First-principles data

Q: What does DFT (r2SCAN) give for amorphous Ni65Hf16N10Co9 (remark: a learned potential made the glass)?
A: The vibrational specific heat (harmonic, T = 100 K) is 0.187 J g⁻¹ K⁻¹, the vibrational specific heat (harmonic, T = 150 K) is 0.245 J g⁻¹ K⁻¹, the vibrational specific heat (harmonic, T = 200 K) is 0.276 J g⁻¹ K⁻¹, the vibrational specific heat (harmonic, T = 250 K) is 0.294 J g⁻¹ K⁻¹, the vibrational specific heat (harmonic, T = 300 K) is 0.305 J g⁻¹ K⁻¹ and the vibrational specific heat (harmonic, T = 400 K) is 0.318 J g⁻¹ K⁻¹.

Task: estimate the r²SCAN+rVV10 result for amorphous 50.3HfO2–22.7Ta2O5–27GeO2 (mol%) (remark: a learned potential made the glass).
Answer: vibrational specific heat (harmonic, T = 100 K) 0.132 J g⁻¹ K⁻¹, vibrational specific heat (harmonic, T = 150 K) 0.194 J g⁻¹ K⁻¹, vibrational specific heat (harmonic, T = 200 K) 0.242 J g⁻¹ K⁻¹, vibrational specific heat (harmonic, T = 250 K) 0.279 J g⁻¹ K⁻¹, vibrational specific heat (harmonic, T = 300 K) 0.306 J g⁻¹ K⁻¹ and vibrational specific heat (harmonic, T = 400 K) 0.343 J g⁻¹ K⁻¹

Task: estimate the r²SCAN+rVV10 result for amorphous Sn49Ga40In11 oxide (remark: a learned potential made the glass).
Answer: vibrational specific heat (harmonic, T = 100 K) 0.168 J g⁻¹ K⁻¹, vibrational specific heat (harmonic, T = 150 K) 0.252 J g⁻¹ K⁻¹, vibrational specific heat (harmonic, T = 200 K) 0.319 J g⁻¹ K⁻¹, vibrational specific heat (harmonic, T = 250 K) 0.369 J g⁻¹ K⁻¹, vibrational specific heat (harmonic, T = 300 K) 0.406 J g⁻¹ K⁻¹ and vibrational specific heat (harmonic, T = 400 K) 0.454 J g⁻¹ K⁻¹

Q: What does r²SCAN+rVV10 give for amorphous 25La2O3–45SrO–30ZrO2 (mol%) (remark: a learned potential made the glass)?
A: The vibrational specific heat (harmonic, T = 500 K) is 0.430 J g⁻¹ K⁻¹ and the vibrational specific heat (harmonic, T = 600 K) is 0.439 J g⁻¹ K⁻¹.

Task: estimate the r²SCAN+rVV10 result for amorphous Si52Al30Y18 oxide (remark: a learned potential made the glass).
Answer: vibrational specific heat (harmonic, T = 100 K) 0.234 J g⁻¹ K⁻¹, vibrational specific heat (harmonic, T = 150 K) 0.371 J g⁻¹ K⁻¹, vibrational specific heat (harmonic, T = 200 K) 0.486 J g⁻¹ K⁻¹, vibrational specific heat (harmonic, T = 250 K) 0.579 J g⁻¹ K⁻¹, vibrational specific heat (harmonic, T = 300 K) 0.655 J g⁻¹ K⁻¹ and vibrational specific heat (harmonic, T = 400 K) 0.766 J g⁻¹ K⁻¹

Task: estimate the r²SCAN+rVV10 result for amorphous 77.3SnO2–22.7In2O3 (mol%) (remark: a learned potential made the glass).
Answer: vibrational specific heat (harmonic, T = 100 K) 0.157 J g⁻¹ K⁻¹, vibrational specific heat (harmonic, T = 150 K) 0.233 J g⁻¹ K⁻¹, vibrational specific heat (harmonic, T = 200 K) 0.292 J g⁻¹ K⁻¹, vibrational specific heat (harmonic, T = 250 K) 0.335 J g⁻¹ K⁻¹, vibrational specific heat (harmonic, T = 300 K) 0.367 J g⁻¹ K⁻¹ and vibrational specific heat (harmonic, T = 400 K) 0.408 J g⁻¹ K⁻¹

Task: estimate the r²SCAN+rVV10 result for amorphous 68.2SiO2–17.6Nb2O5–8.2ZrO2–5.9TiO2 (mol%) (remark: a learned potential made the glass).
Answer: vibrational specific heat (harmonic, T = 500 K) 0.740 J g⁻¹ K⁻¹ and vibrational specific heat (harmonic, T = 600 K) 0.780 J g⁻¹ K⁻¹

Q: What does r²SCAN+rVV10 give for amorphous 44.4La2O3–37TiO2–14.8ZrO2–3.7Ta2O5 (mol%) (remark: a learned potential made the glass)?
A: The vibrational specific heat (harmonic, T = 500 K) is 0.439 J g⁻¹ K⁻¹ and the vibrational specific heat (harmonic, T = 600 K) is 0.451 J g⁻¹ K⁻¹.

Task: estimate the r²SCAN+rVV10 result for amorphous 84.6HfO2–9.9La2O3–5.5SiO2 (mol%) (remark: a learned potential made the glass).
Answer: vibrational specific heat (harmonic, T = 500 K) 0.335 J g⁻¹ K⁻¹ and vibrational specific heat (harmonic, T = 600 K) 0.346 J g⁻¹ K⁻¹

Task: estimate the r²SCAN+rVV10 result for amorphous Ca40Al38Si22 oxide (remark: a learned potential made the glass).
Answer: vibrational specific heat (harmonic, T = 100 K) 0.284 J g⁻¹ K⁻¹, vibrational specific heat (harmonic, T = 150 K) 0.443 J g⁻¹ K⁻¹, vibrational specific heat (harmonic, T = 200 K) 0.570 J g⁻¹ K⁻¹, vibrational specific heat (harmonic, T = 250 K) 0.670 J g⁻¹ K⁻¹, vibrational specific heat (harmonic, T = 300 K) 0.748 J g⁻¹ K⁻¹ and vibrational specific heat (harmonic, T = 400 K) 0.857 J g⁻¹ K⁻¹

Task: estimate the r²SCAN+rVV10 result for amorphous Ge44S23Te22Se11 (remark: a learned potential made the glass).
Answer: vibrational specific heat (harmonic, T = 100 K) 0.221 J g⁻¹ K⁻¹, vibrational specific heat (harmonic, T = 150 K) 0.265 J g⁻¹ K⁻¹, vibrational specific heat (harmonic, T = 200 K) 0.288 J g⁻¹ K⁻¹, vibrational specific heat (harmonic, T = 250 K) 0.301 J g⁻¹ K⁻¹, vibrational specific heat (harmonic, T = 300 K) 0.308 J g⁻¹ K⁻¹ and vibrational specific heat (harmonic, T = 400 K) 0.316 J g⁻¹ K⁻¹

Task: estimate the r²SCAN+rVV10 result for amorphous B63Ca37 oxynitride with 24% N (remark: a learned potential made the glass).
Answer: vibrational specific heat (harmonic, T = 500 K) 1.05 J g⁻¹ K⁻¹ and vibrational specific heat (harmonic, T = 600 K) 1.12 J g⁻¹ K⁻¹

Task: estimate the DFT (r2SCAN) result for amorphous N40Si36W24 (remark: a learned potential made the glass; the alloy has partly unmixed).
Answer: vibrational specific heat (harmonic, T = 100 K) 0.117 J g⁻¹ K⁻¹, vibrational specific heat (harmonic, T = 150 K) 0.178 J g⁻¹ K⁻¹, vibrational specific heat (harmonic, T = 200 K) 0.226 J g⁻¹ K⁻¹, vibrational specific heat (harmonic, T = 250 K) 0.264 J g⁻¹ K⁻¹, vibrational specific heat (harmonic, T = 300 K) 0.294 J g⁻¹ K⁻¹ and vibrational specific heat (harmonic, T = 400 K) 0.334 J g⁻¹ K⁻¹

Q: What does r²SCAN+rVV10 give for amorphous 60In2O3–20.8ZnO–19.2GeO2 (mol%) (remark: a learned potential made the glass)?
A: The vibrational specific heat (harmonic, T = 100 K) is 0.176 J g⁻¹ K⁻¹, the vibrational specific heat (harmonic, T = 150 K) is 0.253 J g⁻¹ K⁻¹, the vibrational specific heat (harmonic, T = 200 K) is 0.311 J g⁻¹ K⁻¹, the vibrational specific heat (harmonic, T = 250 K) is 0.354 J g⁻¹ K⁻¹, the vibrational specific heat (harmonic, T = 300 K) is 0.384 J g⁻¹ K⁻¹ and the vibrational specific heat (harmonic, T = 400 K) is 0.422 J g⁻¹ K⁻¹.

Q: What does r²SCAN+rVV10 give for amorphous 91ZrO2–9HfO2 (mol%) (remark: a learned potential made the glass)?
A: The vibrational specific heat (harmonic, T = 500 K) is 0.511 J g⁻¹ K⁻¹ and the vibrational specific heat (harmonic, T = 600 K) is 0.528 J g⁻¹ K⁻¹.

Task: estimate the DFT (r2SCAN) result for amorphous Co72Ta16B12 (remark: a learned potential made the glass).
Answer: vibrational specific heat (harmonic, T = 100 K) 0.177 J g⁻¹ K⁻¹, vibrational specific heat (harmonic, T = 150 K) 0.238 J g⁻¹ K⁻¹, vibrational specific heat (harmonic, T = 200 K) 0.272 J g⁻¹ K⁻¹, vibrational specific heat (harmonic, T = 250 K) 0.292 J g⁻¹ K⁻¹, vibrational specific heat (harmonic, T = 300 K) 0.305 J g⁻¹ K⁻¹ and vibrational specific heat (harmonic, T = 400 K) 0.320 J g⁻¹ K⁻¹

Task: estimate the r²SCAN+rVV10 result for amorphous Ge23As9Se68 (remark: a learned potential made the glass).
Answer: vibrational specific heat (harmonic, T = 500 K) 0.316 J g⁻¹ K⁻¹ and vibrational specific heat (harmonic, T = 600 K) 0.318 J g⁻¹ K⁻¹

Task: estimate the r²SCAN+rVV10 result for amorphous Si52Ge34Al14 oxide (remark: a learned potential made the glass).
Answer: vibrational specific heat (harmonic, T = 100 K) 0.243 J g⁻¹ K⁻¹, vibrational specific heat (harmonic, T = 150 K) 0.369 J g⁻¹ K⁻¹, vibrational specific heat (harmonic, T = 200 K) 0.472 J g⁻¹ K⁻¹, vibrational specific heat (harmonic, T = 250 K) 0.558 J g⁻¹ K⁻¹, vibrational specific heat (harmonic, T = 300 K) 0.628 J g⁻¹ K⁻¹ and vibrational specific heat (harmonic, T = 400 K) 0.732 J g⁻¹ K⁻¹

Q: What does r²SCAN+rVV10 give for amorphous Ge23Sb11Ag10Te56 (remark: a learned potential made the glass)?
A: The vibrational specific heat (harmonic, T = 500 K) is 0.220 J g⁻¹ K⁻¹ and the vibrational specific heat (harmonic, T = 600 K) is 0.221 J g⁻¹ K⁻¹.

Q: What does r²SCAN+rVV10 give for amorphous In55Zn45 oxide (remark: a learned potential made the glass)?
A: The vibrational specific heat (harmonic, T = 500 K) is 0.461 J g⁻¹ K⁻¹ and the vibrational specific heat (harmonic, T = 600 K) is 0.473 J g⁻¹ K⁻¹.

Q: What does r²SCAN+rVV10 give for amorphous Si25Ge22Te53 (remark: a learned potential made the glass)?
A: The vibrational specific heat (harmonic, T = 500 K) is 0.268 J g⁻¹ K⁻¹ and the vibrational specific heat (harmonic, T = 600 K) is 0.270 J g⁻¹ K⁻¹.

Q: What does DFT (r2SCAN) give for amorphous Ca59Zr20Ti16P5 (remark: a learned potential made the glass; the alloy has partly unmixed)?
A: The vibrational specific heat (harmonic, T = 100 K) is 0.353 J g⁻¹ K⁻¹, the vibrational specific heat (harmonic, T = 150 K) is 0.417 J g⁻¹ K⁻¹, the vibrational specific heat (harmonic, T = 200 K) is 0.445 J g⁻¹ K⁻¹, the vibrational specific heat (harmonic, T = 250 K) is 0.460 J g⁻¹ K⁻¹, the vibrational specific heat (harmonic, T = 300 K) is 0.468 J g⁻¹ K⁻¹ and the vibrational specific heat (harmonic, T = 400 K) is 0.477 J g⁻¹ K⁻¹.

Task: estimate the r²SCAN+rVV10 result for amorphous 89.5SiO2–10.5La2O3 (mol%) (remark: a learned potential made the glass).
Answer: vibrational specific heat (harmonic, T = 500 K) 0.737 J g⁻¹ K⁻¹ and vibrational specific heat (harmonic, T = 600 K) 0.781 J g⁻¹ K⁻¹

Q: What does r²SCAN+rVV10 give for amorphous Al54Si46 oxynitride with 49% N (remark: a learned potential made the glass)?
A: The vibrational specific heat (harmonic, T = 100 K) is 0.207 J g⁻¹ K⁻¹, the vibrational specific heat (harmonic, T = 150 K) is 0.369 J g⁻¹ K⁻¹, the vibrational specific heat (harmonic, T = 200 K) is 0.515 J g⁻¹ K⁻¹, the vibrational specific heat (harmonic, T = 250 K) is 0.639 J g⁻¹ K⁻¹, the vibrational specific heat (harmonic, T = 300 K) is 0.741 J g⁻¹ K⁻¹ and the vibrational specific heat (harmonic, T = 400 K) is 0.889 J g⁻¹ K⁻¹.

Task: estimate the r²SCAN+rVV10 result for amorphous 64ZrO2–36SiO2 (mol%) (remark: a learned potential made the glass).
Answer: vibrational specific heat (harmonic, T = 500 K) 0.636 J g⁻¹ K⁻¹ and vibrational specific heat (harmonic, T = 600 K) 0.664 J g⁻¹ K⁻¹

Q: What does r²SCAN+rVV10 give for an amorphous solid of 63.4% SiO2, 36.6% SrO by moles (remark: a learned potential made the glass)?
A: The vibrational specific heat (harmonic, T = 500 K) is 0.714 J g⁻¹ K⁻¹ and the vibrational specific heat (harmonic, T = 600 K) is 0.752 J g⁻¹ K⁻¹.

Q: What does r²SCAN+rVV10 give for amorphous 73.7HfO2–21.1ZrO2–5.3Al2O3 (mol%) (remark: a learned potential made the glass)?
A: The vibrational specific heat (harmonic, T = 500 K) is 0.368 J g⁻¹ K⁻¹ and the vibrational specific heat (harmonic, T = 600 K) is 0.381 J g⁻¹ K⁻¹.

Task: estimate the r²SCAN+rVV10 result for amorphous Zr57Si26Hf17 oxide (remark: a learned potential made the glass).
Answer: vibrational specific heat (harmonic, T = 100 K) 0.168 J g⁻¹ K⁻¹, vibrational specific heat (harmonic, T = 150 K) 0.263 J g⁻¹ K⁻¹, vibrational specific heat (harmonic, T = 200 K) 0.338 J g⁻¹ K⁻¹, vibrational specific heat (harmonic, T = 250 K) 0.395 J g⁻¹ K⁻¹, vibrational specific heat (harmonic, T = 300 K) 0.439 J g⁻¹ K⁻¹ and vibrational specific heat (harmonic, T = 400 K) 0.497 J g⁻¹ K⁻¹

Task: estimate the r²SCAN+rVV10 result for amorphous Hf0.51Zr0.29Lu0.12Si0.08O1.203N0.491 (remark: a learned potential made the glass).
Answer: vibrational specific heat (harmonic, T = 500 K) 0.357 J g⁻¹ K⁻¹ and vibrational specific heat (harmonic, T = 600 K) 0.370 J g⁻¹ K⁻¹

Task: estimate the r²SCAN+rVV10 result for amorphous 53.8B2O3–46.2CaO (mol%) (remark: a learned potential made the glass).
Answer: vibrational specific heat (harmonic, T = 500 K) 1.08 J g⁻¹ K⁻¹ and vibrational specific heat (harmonic, T = 600 K) 1.15 J g⁻¹ K⁻¹

Q: What does DFT (r2SCAN) give for amorphous Ti32Zr26W24B18 (remark: a learned potential made the glass)?
A: The vibrational specific heat (harmonic, T = 100 K) is 0.159 J g⁻¹ K⁻¹, the vibrational specific heat (harmonic, T = 150 K) is 0.205 J g⁻¹ K⁻¹, the vibrational specific heat (harmonic, T = 200 K) is 0.232 J g⁻¹ K⁻¹, the vibrational specific heat (harmonic, T = 250 K) is 0.249 J g⁻¹ K⁻¹, the vibrational specific heat (harmonic, T = 300 K) is 0.260 J g⁻¹ K⁻¹ and the vibrational specific heat (harmonic, T = 400 K) is 0.273 J g⁻¹ K⁻¹.

Task: estimate the r²SCAN+rVV10 result for amorphous Si65N18O9C8 (ρ = 2.671 g/cm³) (remark: a learned potential made the glass).
Answer: vibrational specific heat (harmonic, T = 500 K) 0.908 J g⁻¹ K⁻¹ and vibrational specific heat (harmonic, T = 600 K) 0.952 J g⁻¹ K⁻¹